First-principles data

Within r2SCAN meta-GGA, tetragonal LaScIr [P4/nmm, #129] is found to have a reflectance dip wavelength of 550 nm and a reflectivity at the bottom of the spectral dip of 37 %.
Within r²SCAN+rVV10, monoclinic Ni3Te2 [C2/m, #12] is found to have a reflectance dip wavelength of 480 nm and a reflectivity at the bottom of the spectral dip of 35 %.
tetragonal Y2NbIr4Ge3 [P-4m2, #115] was studied in r2SCAN meta-GGA, where its reflectance dip wavelength equals 580 nm and its reflectivity at the bottom of the spectral dip equals 43 %.
Within r2SCAN meta-GGA, hexagonal Hf3Mo3As2P [P-62m, #189] is found to have a reflectance dip wavelength of 430 nm and a reflectivity at the bottom of the spectral dip of 50 %.